{"formula": "orthorhombic Ca3Ti2O7(100) covered by tetragonal ZnSiAs2(100)", "xc": "r2SCAN+rVV10", "separation work [J m⁻²]": 0.474, "minimum distance across the interface d_min [angstrom]": 1.90, "interface dipole potential step ΔV [eV]": 3.17}
{"formula": "tetragonal CuGaSe2(110) covered by orthorhombic GdScO3(100)", "xc": "r2SCAN+rVV10", "separation work [J m⁻²]": 1.16, "minimum distance across the interface d_min [angstrom]": 1.87, "interface dipole potential step ΔV [eV]": -1.18}
{"formula": "cubic BaSnO3(110) covered by cubic Cs2SnCl6(110)", "xc": "r2SCAN+rVV10", "separation work [J m⁻²]": 0.295, "minimum distance across the interface d_min [angstrom]": 2.71, "interface dipole potential step ΔV [eV]": -0.246}
{"formula": "trigonal HfS2(0001) covered by cubic SrCl2(111), fit 2", "xc": "r2SCAN+rVV10", "separation work [J m⁻²]": 0.178, "minimum distance across the interface d_min [angstrom]": 3.25, "interface dipole potential step ΔV [eV]": -0.0119}
{"formula": "tetragonal MgSiAs2(110) covered by cubic NiSi2(111)", "xc": "r2SCAN+rVV10", "remark": "this method failed a lab check: work of separation", "separation work [J m⁻²]": 1.17}
{"formula": "tetragonal BaS3(100) covered by cubic Cu(100), fit 3", "xc": "r2SCAN+rVV10", "remark": "this method failed a lab check: work of separation", "separation work [J m⁻²]": 1.90}
{"formula": "cubic AlSb(110) covered by orthorhombic Ca2Ge(011)", "xc": "r2SCAN+rVV10", "separation work [J m⁻²]": 1.49, "minimum distance across the interface d_min [angstrom]": 2.55, "interface dipole potential step ΔV [eV]": -2.16}
{"formula": "tetragonal BaHCl(001) covered by tetragonal Cs2HgO2(001), fit 2", "xc": "r2SCAN+rVV10", "separation work [J m⁻²]": 0.159, "minimum distance across the interface d_min [angstrom]": 3.51, "interface dipole potential step ΔV [eV]": -0.518}
{"formula": "tetragonal Ba2PbO4(001) covered by tetragonal InGaSb2(100) [zincblende (110)]", "xc": "r2SCAN+rVV10", "separation work [J m⁻²]": 0.599, "minimum distance across the interface d_min [angstrom]": 1.79, "interface dipole potential step ΔV [eV]": 1.95}
{"formula": "rhombohedral Sb2Te3(0001) covered by trigonal Pd3P2S8(0001)", "xc": "r2SCAN+rVV10", "separation work [J m⁻²]": 0.104, "minimum distance across the interface d_min [angstrom]": 3.33, "interface dipole potential step ΔV [eV]": 0.0827}
{"formula": "Pm-3m NiAl(110) on P21/m ZrSe3(001)", "xc": "r2SCAN+rVV10", "remark": "this method failed a lab check: work of separation", "separation work [J m⁻²]": 0.702}
{"formula": "tetragonal WO3(001) covered by TiO2(112) [I4_1/amd]", "xc": "r2SCAN+rVV10", "separation work [J m⁻²]": 1.14, "minimum distance across the interface d_min [angstrom]": 1.98, "interface dipole potential step ΔV [eV]": 0.428}
{"formula": "tetragonal Ta2Si(101) covered by cubic Au(111), fit 3", "xc": "r2SCAN+rVV10", "separation work [J m⁻²]": 3.25, "minimum distance across the interface d_min [angstrom]": 2.42, "work function difference (Au minus Ta2Si) [eV]": 1.26}
{"formula": "cubic Mg2GeO4(110) covered by cubic Co2FeGa(110)", "xc": "r2SCAN+rVV10", "remark": "this method failed a lab check: work of separation", "separation work [J m⁻²]": 1.79}
{"formula": "P4/mmm MnPt(110) on Fm-3m La(110)", "xc": "r2SCAN+rVV10", "separation work [J m⁻²]": 2.71, "minimum distance across the interface d_min [angstrom]": 2.82, "work function difference (MnPt minus La) [eV]": 1.61}
{"formula": "P63/mmc C(0001) on Fm-3m AcH2(111)", "xc": "r2SCAN+rVV10", "separation work [J m⁻²]": 0.802, "minimum distance across the interface d_min [angstrom]": 2.94, "work function difference (C minus AcH2) [eV]": 1.78}
{"formula": "P2/c LuTaO4(010) on C2/c Nb2O5(111)", "xc": "r2SCAN+rVV10", "separation work [J m⁻²]": 1.12, "minimum distance across the interface d_min [angstrom]": 1.97, "interface dipole potential step ΔV [eV]": 0.337}
{"formula": "I-42d AgGaTe2(110) on C2/m AlNbO4(20-1)", "xc": "r2SCAN+rVV10", "separation work [J m⁻²]": 0.356, "minimum distance across the interface d_min [angstrom]": 1.95, "interface dipole potential step ΔV [eV]": 0.682}
{"formula": "tetragonal Nb4N5(001) covered by cubic V3Si(100)", "xc": "r2SCAN+rVV10", "separation work [J m⁻²]": 3.44, "minimum distance across the interface d_min [angstrom]": 1.94, "work function difference (V3Si minus Nb4N5) [eV]": 0.759}
{"formula": "monoclinic HfO2(11-1) covered by orthorhombic AuSn4(010)", "xc": "r2SCAN+rVV10", "remark": "this method failed a lab check: work of separation", "separation work [J m⁻²]": 0.582}
{"formula": "Cmcm ZrSi2(001) on C2/c Ta2O5(100)", "xc": "r2SCAN+rVV10", "remark": "this method failed a lab check: work of separation", "separation work [J m⁻²]": 1.02}
{"formula": "CuAu(101) on MgGa2O4(001) (spinel structure)", "xc": "r2SCAN+rVV10", "remark": "this method failed a lab check: a work of adhesion's change between two substrates", "ideal work of separation (W_sep) [J m⁻²]": 0.670, "min(W_sep, 2γ_metal) [J m⁻²]": 0.665, "contact angle θ [deg]": 122}
{"formula": "cubic LiCl(100) covered by orthorhombic LiC(112), fit 2", "xc": "r2SCAN+rVV10", "separation work [J m⁻²]": 0.289, "minimum distance across the interface d_min [angstrom]": 2.23, "interface dipole potential step ΔV [eV]": 0.220}
{"formula": "Pnma SrCaGe(100) on R-3m NaHoS2(0001)", "xc": "r2SCAN+rVV10", "separation work [J m⁻²]": 1.09, "minimum distance across the interface d_min [angstrom]": 2.74, "interface dipole potential step ΔV [eV]": 1.40}